{"compound": "IrGeSe", "system": "slab cut parallel to the (001) plane, roughly 14 angstroms thick, using the ordered phase's crystallographic axes", "method": "N12", "work function [eV]": 4.39}
{"compound": "InPtRhSc", "system": "slab cut parallel to the (100) plane, thickness ≈ 11 Å, Cd substituted for the outermost In", "method": "GGA-PBEsol", "work function [eV]": 4.10}
{"compound": "VTiTa₃C₅ (110) surface", "space_group": "I4mm, no. 107", "system": "slab thickness = 8.7 Å", "method": "OFR2", "work function [eV]": 3.64}
{"compound": "Co4Cu3", "space_group": "R-3m", "system": "(11-20) surface, 6.2 Å film", "method": "GGA-PBEsol", "work function [eV]": 4.53}
{"compound": "Ta2Nb5", "system": "(0001) film, about 13 Å thick ({111} on the underlying cubic axes), with V for the outermost Ta", "method": "HISS", "remark": "doubtful: the result may owe much to the strain of another method's geometry", "work function [eV]": 4.12}
{"compound": "Y4Ru3Ni", "system": "(100) film, about 7 Å thick ({110} on the underlying cubic axes), with Pt for the outermost Ni", "method": "HSE", "work function [eV]": 3.79}
{"compound": "Ba2O", "space_group": "P4/nmm", "system": "(100) surface, 12.6 Å film", "method": "LDA", "remark": "doubtful", "work function [eV]": 2.21}
{"compound": "Al₃CuPt₄ (100) surface", "space_group": "Fmmm, no. 69", "system": "slab thickness = 4.0 Å", "method": "GGA-PBEsol", "work function [eV]": 4.88}
{"compound": "FeNb₂ (100) surface", "space_group": "I4/mcm, no. 140", "system": "slab thickness = 6.0 Å", "method": "PBEsol+SOC", "work function [eV]": 4.20}
{"compound": "RhRuZrHf (110) surface", "space_group": "F4̄3m, no. 216", "system": "slab thickness = 6.9 Å", "method": "HSE", "work function [eV]": 4.25}
{"compound": "Al₃CuPd₂La₃ (101̄0) surface", "space_group": "P6̄2m, no. 189", "system": "slab thickness = 18.8 Å", "method": "r²SCAN", "work function [eV]": 2.45}
{"compound": "AgAuHf (100) surface", "space_group": "P4/nmm, no. 129", "system": "slab thickness = 8.6 Å", "method": "GGA-PBEsol", "work function [eV]": 3.83}